Computed values

Compound; Space group; Case; Theory; Remark; E_surf [J/m²]
CuPtSb; Cmce, no. 64; (010) surface plane, film 12.0 angstroms in thickness; HSE06; doubtful: it includes the strain energy of another functional's geometry; 0.98
SrAu₂Cu; R3̄m, no. 166; (112̄0) surface plane, film 11.1 angstroms in thickness; r²SCAN; -; 0.88
Sr₂Bi₃; Pnna, no. 52; (001) surface plane, film 6.6 angstroms in thickness; HSEsol; doubtful: it includes the strain energy of another functional's geometry; 0.71
Heusler NbNi₂Ga; Fm3̄m, no. 225; (110) surface plane, film 4.2 angstroms in thickness; r²SCAN; -; 1.97
TiTaMo₃; Fmm2, no. 42; (100) surface plane, film 9.5 angstroms in thickness; vdW-DF; doubtful: it includes the strain energy of another functional's geometry; 2.88
Ti₂CrRh; P4/mmm, no. 123; (110) surface plane, film 4.2 angstroms in thickness; LDA; -; 2.60
Sn3GeSe4; P2/c; (110) surface, 10.5 Å film; HSE06; doubtful: it includes the strain energy of another functional's geometry; 0.07
ScTiCu₄Al₂; I4₁/amd, no. 141; (110) surface plane, film 10.7 angstroms in thickness; r²SCAN; -; 1.83
MgLaIrGe₂; I4̄m2, no. 119; (100) surface plane, film 12.5 angstroms in thickness; BEEF-vdW; doubtful: it includes the strain energy of another functional's geometry; 1.25
MgZn₂Se₃; I4̄m2, no. 119; (100) surface plane, film 8.1 angstroms in thickness; HSE03; doubtful: it includes the strain energy of another functional's geometry; 0.39
Hf₂Co₂In; P4/mbm, no. 127; (100) surface plane, film 7.1 angstroms in thickness; HSE06; doubtful: it includes the strain energy of another functional's geometry; 1.98
Sc₆PtSe₂; P6̄2m, no. 189; (101̄0) surface plane, film 6.5 angstroms in thickness; r2SCAN+SOC; doubtful: it includes the strain energy of another functional's geometry; 0.74